When a Ga atom (bonded to 4 O; 3.25 Å from the defect) at an O vacancy holding two H (charge +2; as one H on metal and a hydroxyl; the missing O was bonded to 2 In and 2 Ga; nearest metals Ga at 1.8 Å, Ga at 1.9 Å, In at 2.7 Å, In at 3.2 Å and Ga at 3.5 Å) in a-In-Ga-O (cation ratio In:Ga = 2:1) is calculated with DFT-r2SCAN (remark: such values missed their lab check; a learned potential made the glass; includes a lasting rearrangement of the glass), the gallium-71 quadrupolar coupling C_Q is 18.6 MHz and the EFG asymmetry parameter η is 0.39.
We ran HSE06 on r2SCAN geometries on a Ga atom (bonded to 4 O; 3.82 Å from the defect) at an O vacancy holding one H (charge -1; as H on metal; the missing O was bonded to 2 In and 2 Zn; nearest metals Zn at 1.7 Å, Zn at 2.0 Å, In at 2.1 Å, In at 2.1 Å and In at 3.1 Å) in amorphous In-Ga-Zn oxide (In:Ga:Zn = 1:1:2) (remark: such values missed their lab check; a learned potential made the glass; it may ionize in a larger cell; metals trap two of the electrons, and in HSE06 such forms are almost never as stable as charge +1) and found that its gallium-71 quadrupolar coupling C_Q is 15.9 MHz.
We ran DFT-r2SCAN on a Ga atom (bonded to 4 O; 2.60 Å from the defect) at interstitial H (charge -1; as a hydroxyl; nearest metals Ga at 2.4 Å, Ga at 2.5 Å, Ga at 2.6 Å, Ga at 2.6 Å and In at 2.8 Å) in amorphous In-Ga oxide (In:Ga = 1:2) (remark: such values missed their lab check; a learned potential made the glass; metals trap two of the electrons, and in HSE06 such forms are almost never as stable as charge +1; includes a lasting rearrangement of the glass) and found that its gallium-71 quadrupolar coupling C_Q is -23.0 MHz and its EFG asymmetry parameter η is 0.82.
When a Ga atom (bonded to 5 O; 3.70 Å from the defect) at an O vacancy holding one H (charge -1; as H on metal; the missing O was bonded to 1 In and 2 Zn; nearest metals Zn at 1.7 Å, Zn at 1.9 Å, In at 2.3 Å, Ga at 3.3 Å and Ga at 3.7 Å) in amorphous phase of In-Ga-Zn-O with 1:2:1 cation stoichiometry is calculated with HSE06 on r2SCAN geometries (remark: such values missed their lab check; a learned potential made the glass; metals trap two of the electrons, and in HSE06 such forms are almost never as stable as charge +1; the sign means little, as η is near 1), the gallium-71 quadrupolar coupling C_Q is -15.9 MHz.
When a Ga atom (bonded to 4 O; 2.38 Å from the defect) at interstitial H (charge +1; as a hydroxyl; nearest metals Zn at 2.4 Å, Ga at 2.4 Å, In at 2.4 Å, In at 2.5 Å and Zn at 2.6 Å) in amorphous phase of In-Ga-Zn-O with 5:1:3 cation stoichiometry is calculated with DFT-r2SCAN (remark: such values missed their lab check; a learned potential made the glass), the gallium-71 quadrupolar coupling C_Q is -8.0 MHz and the EFG asymmetry parameter η is 0.57.
When a Ga atom (bonded to 4 O; 3.55 Å from the defect) at an O vacancy holding one H (charge +1; as H on metal; the missing O was bonded to 2 Ga and 1 Zn; nearest metals Ga at 1.7 Å, Zn at 2.2 Å, Ga at 2.2 Å, Zn at 2.8 Å and Ga at 3.2 Å) in amorphous phase of In-Ga-Zn-O with 2:3:1 cation stoichiometry is calculated with DFT-r2SCAN (remark: such values missed their lab check; a learned potential made the glass; includes a lasting rearrangement of the glass), the gallium-71 quadrupolar coupling C_Q is 18.6 MHz and the EFG asymmetry parameter η is 0.10.
We ran LAK on r2SCAN geometries on a Ga atom (bonded to 4 O at 1.81 to 1.86 Å) in a-In-Ga-O (cation ratio In:Ga = 1:5) (melt-quench model no. 6, without defects) (remark: such values missed their lab check; a learned potential made the glass) and found that its gallium-71 quadrupolar coupling C_Q is -16.8 MHz.
We ran HSE06 on r2SCAN geometries on a Ga atom (bonded to 5 O; 3.75 Å from the defect) at an O vacancy with one H 2.2 Å away (charge -1; as H on metal; the missing O was bonded to 2 Ga and 1 Zn; the metals nearest to the vacant site are Ga at 1.6 Å, Ga at 1.6 Å, Zn at 2.1 Å, Ga at 3.2 Å and Zn at 3.4 Å) in a-InGaZnO₄ obtained at a quenching rate of 3 K ps⁻¹ (remark: such values missed their lab check; a learned potential made the glass; metals trap two of the electrons, and in HSE06 such forms are almost never as stable as charge +1; the sign means little, as η is near 1) and found that its gallium-71 quadrupolar coupling C_Q is 11.1 MHz.